{"compound": "gas-phase ligand-exchange reaction In(CH3)3 + Al(CH3)2Cl → In(CH3)2Cl + Al(CH3)3", "method": "collision-limit rate theory on ωB97M-V//ωB97X-D3(BJ)", "remark": "not checked against measurements; no saddle was found, and the real rate may be far lower", "log10 of an upper bound on the high-pressure-limit rate coefficient in cm³ molecule⁻¹ s⁻¹ at 100 °C": -11.7, "log10 of an upper bound on the high-pressure-limit rate coefficient in cm³ molecule⁻¹ s⁻¹ at 200 °C": -11.3, "log10 of an upper bound on the high-pressure-limit rate coefficient in cm³ molecule⁻¹ s⁻¹ at 300 °C": -11.1, "log10 of an upper bound on the high-pressure-limit rate coefficient in cm³ molecule⁻¹ s⁻¹ at 400 °C": -10.9}
{"compound": "RuCp2 adsorbed on amorphous Al2O3 with 7.2 OH per nm²", "system": "molecularly adsorbed at 0.90 per nm²", "method": "r2SCAN+rVV10", "remark": "one small patch, and a learned potential made the glass; the surface is metastable, as it has a lower form", "E_def,surf [eV]": 0.05, "adsorbate preparation energy [eV]": 0.01, "interaction energy between the deformed adsorbate and the deformed surface [eV]": -0.92, "Ec^nl contribution to E_ads [eV]": -0.53}
{"compound": "amorphous multicomponent oxide with In, Ga and Zn cations in a mole ratio of 3:1:2", "system": "O atom (bonded to 2 In and 1 Zn; 3.41 Å from the defect) at an O vacancy holding one H (charge +1; as H on metal; the missing O was bonded to 2 In, 1 Ga and 1 Zn; nearest metals Zn at 2.0 Å, In at 2.1 Å, Ga at 2.3 Å, In at 2.5 Å and Zn at 3.2 Å)", "method": "r²SCAN", "remark": "not checked against measurements; a learned potential made the glass; without the cell's charged background, about 0.2 eV higher per unit of positive charge; with the core hole its sign may differ", "initial-state chemical shift of the O 1s binding energy from its mean in the defect-free film [eV]": -0.40, "initial-state oxygen 1s core-electron binding energy minus that of the same atom without the defect [eV]": 0.10}
{"compound": "H-terminated GaN(0001)", "system": "reaction CH3(g) + H* → CH4(g) (abstraction by a radical) at a surface Ga atom, 3/4 ML H, 1.05 nm² supercell", "method": "transition-state theory on RPBE//r2SCAN+rVV10", "remark": "r2SCAN+rVV10 missed its lab check on barriers", "log10(rate/s⁻¹) per free site from the gas at 1 Torr, 700 °C": 0.6, "log10(rate/s⁻¹) per free site from the gas at 1 Torr, 900 °C": 1.1, "log10(rate/s⁻¹) per free site from the gas at 1 Torr, 1100 °C": 1.4}
{"compound": "orthorhombic (Pca2_1) Hf0.5Zr0.5O2(001) ferroelectric capacitor with Ti-terminated TiN(111) electrodes at zero bias", "system": "8 cation planes thick, ordered alloy, rock-salt TiN strained to fit the film, abrupt single-domain model, polarization counted from cubic fluorite, with 1 O added for each outermost cation at its top interface, at the top electrode", "method": "spin-polarized r2SCAN+rVV10 on geometries relaxed without spin", "remark": "the same calculation in r2SCAN+rVV10 missed its lab check; a band edge is near the Fermi level in r2SCAN+rVV10, so carriers may spill into the film; includes any change in the interface's bonding", "change in electron Schottky barrier height on polarization reversal (P away from minus toward the electrode) [eV]": 1.18}
{"compound": "clean (110) surface of molybdenum", "system": "W atom (in Cl3W; bonded to 3 Cl, and to 3 Mo of the surface) of the adsorbed product of the step WCl4* → WCl3* + Cl* (earlier: WCl5 dissociates at its bond to Cl), coverage 0.89 × 10¹⁴ cm⁻²", "method": "r2SCAN ΔSCF on r2SCAN+rVV10 geometries", "remark": "not checked against measurements; the product may have lower forms; less sure for a transition metal in a compound", "tungsten 4f7/2 core-electron binding energy shift (ΔCEBE) from W bonded to 6 F in gaseous WF6, after addition of the work function of the surface without adsorbate [eV]": -10.04, "tungsten 4f7/2 chemical shift (initial-state part, relative to tungsten bonded to 6 F in WF6 vapour, after adding the work function of the surface without adsorbates) [eV]": -5.65, "final-state (FS) term of the W 4f7/2 CLS (ref. W bound to 6 F in WF6 gas, adsorbate-free surface WF added) [eV]": -4.39}
{"compound": "amorphous SiO2 with 4.1 OH groups/nm²", "system": "C atom (in C8H20HfO4; bonded to 3 H and C; C-C 1.51 Å) of reacted Hf(OEt)4 (split into C6H15HfO3 (on O) and C2H5O (on Si)), coverage 0.34 × 10¹⁴ cm⁻²", "method": "r2SCAN on r2SCAN+rVV10 geometries", "remark": "one small patch, and a learned potential made the glass; the surface is metastable, as it has a lower form; other products may be lower", "initial-state Bader charge of C (no core hole) [e]": -0.04, "QTAIM charge of C in the presence of the core hole, including the hole's charge [e]": -1.11, "adsorbate's uptake of Bader electrons in response to core ionisation (overstates the charge transfer)": 0.08}
{"compound": "H_i in a-Ga2O3", "system": "180-atom cell, configuration 4", "method": "HISS + transition-state theory with r2SCAN prefactors", "remark": "a learned potential made the glass; the activation energy is too high, to judge by measurements", "log10 of the defect diffusion coefficient in cm²/s at 100 °C, with the Fermi level at the CBM and trapping at charge -1": -31.1, "log10 of the defect diffusion coefficient in cm²/s at 200 °C, with the Fermi level at the CBM and trapping at charge -1": -24.8, "log10 of the defect diffusion coefficient in cm²/s at 300 °C, with the Fermi level at the CBM and trapping at charge -1": -20.7, "log10 of the defect diffusion coefficient in cm²/s at 400 °C, with the Fermi level at the CBM and trapping at charge -1": -17.7}
{"compound": "hydroxylated monoclinic-phase HfO2 (-111), OH site density 2.3 per nm² terminal plus 2.3 per nm² bridging", "system": "reaction O-H* + SiMe3(OMe) → O-SiMe3* + MeOH (first ligand exchange), 1.31 nm² supercell", "method": "RPBE//r2SCAN+rVV10", "remark": "r2SCAN+rVV10 missed its lab check on barriers; the barrier may be largely the molecule's release from another site; the saddle covers only part of the step", "forward reaction barrier from the adsorbed state [eV]": 1.14, "transition-state energy relative to the separated reactants [eV]": 1.45, "energy barrier of the reverse surface reaction, from adsorbed products [eV]": 1.40, "overall activation energy, largest rise from any state to a later one, with desorption included [eV]": 1.45}
{"compound": "bare Cu(111)", "system": "reaction MoCl5 → MoCl4* + Cl* at a full inhibitor layer of butanethiol (bound by BuSH → C4H9S* + ½ H2; 6.1 per nm²), less one molecule per cell,, 1.48 nm² cell, gas at 10 Pa", "method": "transition-state theory on optB88-vdW//r2SCAN+rVV10", "remark": "not checked against measurements; each molecule is taken to wait as the bound ion; from a constrained structure, not a true saddle; includes a rearrangement of the surface; the adsorbed precursor is ionized, so this holds only at about one per cell; the inhibitors move aside, over an unknown barrier; the product can fall back, so it assumes a further step that takes 1 s; the top may be a constrained point on the way into the layer; with estimated vibrations", "log10 of the net turnover frequency in s⁻¹ at 250 °C, neglecting competing reactions": 0.0, "log10 of the net turnover frequency in s⁻¹ at 400 °C, neglecting competing reactions": -1.6, "log10 of the net turnover frequency in s⁻¹ at 550 °C, neglecting competing reactions": -3.7}
{"compound": "niobium-doped R3m InGaZnO4 with a dopant concentration of 1.4×10²¹ cm⁻³ (11.1% of the zinc sites)", "system": "crystal with separate Ga and Zn layers, neutral dopants in a periodic supercell, undoped r2SCAN lattice parameters, without SOC", "method": "LAK on r2SCAN geometries", "remark": "the same calculation in HSE06 missed its lab check; the mass is rough, as the band is strongly mixed", "electron optical effective mass [mₑ]": 0.510, "unscreened Drude plasma energy [eV]": 1.92}
{"compound": "bixbyite diindium trioxide", "space_group": "Ia-3", "system": "Cu in an interstitial position, most stable configuration on the diffusion path", "method": "r²SCAN", "remark": "a rival form or path lies close; not checked against measurements", "relaxation volume for q = +2, EF at the VBM [Å³]": 8.5, "relaxation volume for q = +2, EF at the CBM [Å³]": 19.3}
{"compound": "oxidation of the Si-H bond in the SiGe cluster model Si(GeH3)2(SiH3)-H by aqueous peracetic acid", "system": "extra explicit H2O: 3, etchant: 1 mol/L, mechanism: one-step oxidation", "method": "ωB97M-V/C-PCM//B3LYP-D4", "remark": "this method missed its lab check; the change with temperature is unreliable; B3LYP-D4 and ωB97M-V disagree, so the saddle may be misplaced; probably too high, as this functional overestimates saddles with a long O-O bond", "decadic logarithm of the Eyring–Polanyi rate per bond in s⁻¹ at 80 °C with etchant at 1 mol dm⁻³": -11.8}
{"compound": "amorphous InGaZnO4 (cooled at 3 K/ps)", "system": "Ga atom (neighbours O at 1.87, 1.90, 1.96, 1.96 and 2.02 Å; nearest metal In at 2.95 Å; 4.26 Å from the defect) at interstitial H (charge 0; as H on metal; nearest metals Zn at 1.8 Å, Ga at 2.7 Å, Zn at 2.8 Å, Ga at 3.1 Å and Ga at 3.2 Å)", "method": "r²SCAN", "remark": "a learned potential made the glass; this form is never the stable one in HSE06", "s-projected atomic spin population (PAW sphere) [electrons]": 0.000, "p-orbital spin population in the atom's PAW sphere [electrons]": 0.002, "d contribution to the atomic spin moment inside the PAW sphere [electrons]": 0.002}
{"compound": "borophosphosilicate glass (BPSG) with 3 B and 2 P atoms per 14 Si atoms (Si28B6P4O75 cell)", "system": "one CH4 molecule", "method": "r2SCAN on r2SCAN+rVV10 geometries", "remark": "not checked against measurements; the glass is a bond-switching model; in some cells counted from a lower form of the glass, or the gas only turns or shifts at the saddle", "median activation energy of permeability for 5 model cells (peak of the lowest-barrier path across the glass, gas-phase reference) [eV]": 1.55, "overall diffusion barrier along the optimal minimum-energy path (MEP) through the glass, referenced to the lowest-energy site (5-cell median) [eV]": 1.50}
{"compound": "HfCl4/W2N(001) (clean surface, tetragonal β-Mo2N-type phase)", "system": "molecularly adsorbed at 0.68 per nm²", "method": "vdW-DF2", "remark": "the same calculation in r2SCAN+rVV10 missed its lab check; the clean slab has a lower form in this method; the surface is metastable, as it has a lower form", "adsorption energy E_ads (negative = exothermic) [eV]": -2.94}